4H-SiC (space group P63mc), Al on Si's site, 4H polytype, charge 0, spin 1/2, on the hexagonal site of Si, about C1 symmetry, nucleus: C with 4 Si at 1.89 to 1.90 Å, 6.07 Å from the atom with the most spin; DD-PBE0 on HSE06 geometries (remark: the cell is far too small for this state; sensitive to the k-mesh; rough, as it's sensitive to the k-mesh); isotropic ¹³C hyperfine coupling a 2.91 MHz; axial ¹³C hyperfine coupling b (A∥ = a + 2b) 4.86 MHz
C (space group Fd-3m), Ti on C's site, charge -1, spin 1/2, about D2d symmetry, nucleus: C with 4 C at 1.52 to 1.54 Å, 5.06 Å from the atom with the most spin, mean of 8 alike; DFT-HSE06; isotropic ¹³C hyperfine coupling a 1.93 MHz; axial ¹³C hyperfine coupling b (A∥ = a + 2b) 0.09 MHz; net spin on the atom (in its Voronoi cell) 0.001 electrons